Simulation summary

Calculations on tetragonal Nb2MnNi9 (space group P4/mmm) with r2SCAN meta-GGA yield a mean Bader charge (Nb) of 1.27 e, a mean Bader charge (Mn) of 0.72 e and a mean Bader charge (Ni) of -0.36 e.
Calculations on orthorhombic Cs3PbBi2 (space group Ibam) with r2SCAN+rVV10 yield a plasma frequency of 1.58 eV, a rms Fermi velocity of 3.27 ×10⁵ m/s, a resistivity times mean free path of 66.8 ×10⁻¹⁶ Ω m², a lowest plasma frequency of 0.57 eV, a highest plasma frequency of 2.42 eV and a resistivity times mean free path along best axis of 30.0 ×10⁻¹⁶ Ω m².
Calculations on hexagonal CaPt3Sn2 (space group P6/mmm) with r2SCAN meta-GGA yield a mean Bader basin volume (Ca) of 14.8 Å³, a mean Bader basin volume (Pt) of 24.0 Å³ and a mean Bader basin volume (Sn) of 18.1 Å³.
Calculations on BaBi2O6 (space group P-31m) with r2SCAN meta-GGA yield an electron mass (in the ab plane) of 0.44 m_e and an electron mass (along c) of 0.65 m_e.
With r2SCAN+U, we obtain for tetragonal LuPuO4 (space group P4/mmm) a nearest neighbours (Pu–O) of 2.26 Å and a nearest neighbours (Lu–O) of 2.30 Å.
Calculations on orthorhombic Y3AsSe2 (space group Immm) with r2SCAN meta-GGA yield a reflectance (450 nm) of 18 %, a reflectance (550 nm) of 8 %, a reflectance (633 nm) of 25 % and a reflectance (650 nm) of 35 %.
With r2SCAN meta-GGA, we obtain for orthorhombic ScNb3Ru4 (space group Pmmm) a colour CIELAB (L*) of 80, a colour CIELAB (a*) of -1, a colour CIELAB (b*) of -1 and a colour CIELAB (C*) of 2.
With HSE06 hybrid DFT, we obtain for Zn2SnSiN4 (space group I-4) a calculated band gap of 2.8 eV.